{"compound": "m-hafnium oxide", "system": "Cu-La pair (Cu_i–La_Hf), charge -1, spin 1/2, about C1 symmetry, nucleus: O with 4 Hf at 2.10 to 2.26 Å, 2.88 Å from the atom with the most spin", "method": "DFT-HSE06", "remark": "this charge is never the stable one", "net p spin on the atom (in its PAW sphere) [electrons]": 0.032}
{"compound": "corundum (alumina)", "system": "O-La pair (O_i–La_Al), charge -1, spin 1/2, about C1 symmetry, nucleus: O with 4 Al at 1.82 to 2.02 Å, 3.9 Å from the atom with the most spin", "method": "DFT-HSE06", "remark": "this charge is never the stable one", "net p spin on the atom (in its PAW sphere) [electrons]": 0.018}
{"compound": "low quartz (silica)", "system": "Mg-Mg pair (Mg_Si–Mg_Si), charge -1, spin 1/2, about C1 symmetry, nucleus: O with 1 Si at 1.56 Å and 1 Mg at 1.88 Å, 2.49 Å from the atom with the most spin", "method": "DFT-HSE06", "net p spin on the atom (in its PAW sphere) [electrons]": 0.029}
{"compound": "HfZrO4", "space_group": "Pc", "system": "W on Hf's site next to interstitial H, polar orthorhombic phase, Hf and Zr in alternate (001) planes, charge -2, spin 1/2, about C1 symmetry, nucleus: O with 2 Zr at 2.03 to 2.15 Å and 1 Hf at 2.12 Å, 3.25 Å from the atom with the most spin", "method": "DFT-HSE06", "net p spin on the atom (in its PAW sphere) [electrons]": 0.006}
{"compound": "β-Ga2O3", "space_group": "C2/m", "system": "Zn on Ga's site next to a vacancy of O, charge 0, spin 1/2, on the O site with 3 Ga at a mean 1.91 Å and the Ga site with 6 O at a mean 2.00 Å, about C1 symmetry, nucleus: O with 4 Ga at 1.88 to 2.07 Å, 1.88 Å from the atom with the most spin", "method": "DFT-HSE06", "remark": "this charge is never the stable one", "net p spin on the atom (in its PAW sphere) [electrons]": 0.031}
{"compound": "hafnon (hafnium silicate)", "system": "vanadium at the Hf position, charge -1, spin 1, about Cs symmetry, nucleus: O with 1 Si at 1.62 Å, 1 V at 2.01 Å and 1 Hf at 2.20 Å, 2.01 Å from the atom with the most spin", "method": "DFT-HSE06", "net p spin on the atom (in its PAW sphere) [electrons]": 0.004}